{"formula": "TiTaGe2", "sg": "Pmmm", "xc": "HISS", "volume [Å³ per atom]": 16.1}
{"formula": "TiWCu", "sg": "P4/nmm", "case": "under biaxial strain of +1.2% in the (110) plane", "xc": "LAK", "density of states within about 0.2 eV of the Fermi level [states/eV per atom]": 0.479}
{"formula": "Al5P3As2", "sg": "Imm2", "case": "1 GPa", "xc": "HSE06", "theoretical band gap [eV]": 2.11}
{"formula": "Cd4SnSSe4", "sg": "R3m", "xc": "HSE06", "volume [Å³ per atom]": 23.3}
{"formula": "Na2MgCl4", "sg": "Cmmm", "xc": "r2SCAN+D3(BJ)", "energy of formation [eV per atom]": -2.18}
{"formula": "LiAgS", "sg": "Cmme", "xc": "MGGAC", "hole mass (harmonic mean over directions) [m_e]": 0.543}
{"formula": "Au4MnCu", "sg": "P2/m", "xc": "PBEsol+SOC", "density of states within about 0.4 eV of the Fermi level [states/eV per atom]": 0.403, "largest spin moment on one atom [μB]": 3.891, "largest orbital moment on one atom, in size [μB]": 0.016}
{"formula": "KRb3Cl4F4", "sg": "Amm2", "case": "+3.6% shear strain between [001] and [100]", "xc": "HSE06", "mean distance to the nearest neighbour [Å]": 2.420, "shortest distance from Cl to its first shell of neighbours [Å]": 2.037, "longest distance from Cl to its first shell of neighbours [Å]": 2.505}
{"formula": "GeAs2Te4", "sg": "R-3m", "case": "under biaxial strain of -1.2% in the (0001) plane", "xc": "HSE06", "theoretical smallest direct gap [eV]": 0.576}
{"formula": "ZrTiSe2S2", "sg": "P2/m", "xc": "r2SCAN+D3(BJ)", "lattice constant a [Å]": 5.962, "lattice constant b [Å]": 3.595, "lattice constant c [Å]": 6.241, "density [g/cm³]": 4.484, "mean distance to the nearest neighbour [Å]": 2.507, "mean distance from S to its 3 nearest neighbours [Å]": 2.486}
{"formula": "In3AlAsSb3", "sg": "Amm2", "xc": "PBEsol", "lowest optical phonon at the zone centre (negative if imaginary) [cm⁻¹]": 33.27}
{"formula": "Cu2AgAl3O6", "sg": "C2/m", "xc": "PET-OMAD-S (machine-learned potential)", "bulk modulus [GPa]": 172}
{"formula": "Hf3TiIn", "sg": "Imm2", "case": "+3% strain applied along the [100] axis", "xc": "r²SCAN", "remark": "without LO-TO splitting", "top optical phonon [cm⁻¹]": 224}
{"formula": "NaLi2Se8S", "sg": "Imm2", "xc": "MACE-MPA-0 (machine-learned potential)", "remark": "doubtful: it relaxed to a cell whose proportions differ from the given one's by over 8%", "energy of formation [eV per atom]": -0.36}
{"formula": "B4P3N", "sg": "Imm2", "case": "under biaxial strain of +1% in the (010) plane", "xc": "r2SCAN+rVV10", "theoretical band gap [eV]": 0.53}
{"formula": "CuAgCdSnSSe3", "sg": "P1", "xc": "r2SCAN+D3(BJ)", "remark": "doubtful: it includes the strain energy of another functional's geometry", "energy of mixing from Ag2CdSnSSe3 and Cu2CdSnSSe3 in the Cm structure [meV/atom]": -1.338}